Calculated properties

- initially adsorbate-free Mo(100) slab with Cl added at an areal density of 20.2 nm⁻², recoil ejection of Cl from the surface, Cl atom 2.27 Å below the topmost atom, with 1 Cl-Mo bond to the surface, 5.484 eV recoil along the outward surface normal, 0.79 nm² cell, 0 K, single trajectory: r²SCAN molecular dynamics force pulling the Cl back (at 9.64 fs) 1.37 eV/Å, force pulling the Cl back (at 20.11 fs) 1.03 eV/Å, force pulling the Cl back (at 30.98 fs) 0.95 eV/Å, force pulling the Cl back (at 42.61 fs) 0.88 eV/Å, force pulling the Cl back (at 53.04 fs) 0.79 eV/Å, force pulling the Cl back (at 66.41 fs) 0.87 eV/Å